Compound	Space group	Case	Method	Result	experiment
Be2Hg3SSe4	I-4m2	-	DFT-r2SCAN	volume 23.4 Å³ per atom	-
Cu$_{2}$MoBr$_{6}$	R$\bar{3}$, #148	-	r2SCAN+rVV10	volume 25.5 Å³ per atom	-
BaTa$_{7}$O$_{9}$	P4/mmm, #123	-	DFT-HSE06	volume 12.8 Å³ per atom	-
BaAgIn6	P4/mmm	-	SOGGA	density of states within about 0.2 eV of the Fermi level 0.264 states/eV per atom	-
HfSnS$_{2}$Se$_{2}$	Cm, #8	-	r2SCAN+rVV10	bulk modulus 33 GPa	-
α-quartz germanium oxide	-	uniaxial strain ∥ [1$\bar{1}$00]: -0.75%	ωB97X	theoretical smallest direct gap 10.64 eV	unstrained GeO2 (hexagonal, quartz type, P3121): band gap 6.6 eV
Ge$_{2}$SnSSe$_{5}$	Cm, #8	fixed Hf$_{2}$SnSSe$_{5}$ cell	r2SCAN+D3(BJ)	mean distance to the nearest neighbour 2.558 Å; mean distance from the Ge site to its 6 nearest neighbours 2.583 Å	-
V$_{2}$PdCu	P4/mmm, #123	shear strain of +1.5% between the [001] and [110] directions	SCAN	density of states within about 0.2 eV of the Fermi level 0.802 states/eV per atom; mean Fermi velocity 3.401 10⁵ m/s; energy relative to the unstrained cell 1.237 meV/atom; shear stress 1.927 GPa	-
Sr2Fe3O5	Immm	-	DFT-PBEsol	theoretical band gap 0.00 eV	-
Y$_{3}$TaCo$_{8}$	R3m, #160	-	DFT-r2SCAN	magnetic moment 0.63 μB per atom	-
Hf$_{4}$AuGeC$_{2}$	P$\bar{6}$m2, #187	(0001) in-plane biaxial strain of -1.5%	DFT-r2SCAN	density of states within about 0.2 eV of the Fermi level 0.435 states/eV per atom; energy relative to the unstrained cell 7.525 meV/atom; mean in-plane stress, positive in tension -5.041 GPa	-
Ag$_{3}$Mn$_{3}$VSe$_{8}$	R$\bar{3}$m, #166	-	PBEsol+SOC	magnetic moment 0.87 μB per atom	-
Hf$_{3}$Ta$_{2}$WN$_{6}$	P3m1, #156	-	DFT-PBEsol	volume 10.8 Å³ per atom	-
SrCaCu4O6	P21/m	-	DFT-r2SCAN	formation energy -1.51 eV per atom	-
ordered Si$_{0.25}$Ge$_{0.75}$	P3m1, #156	(0001) in-plane biaxial strain of +1.5%	DFT-r2SCAN	theoretical smallest direct gap 0.197 eV	-
AcAuTeO$_{6}$	P312, #149	-	SevenNet-l3i5 (machine-learned potential)	formation energy -1.41 eV per atom	-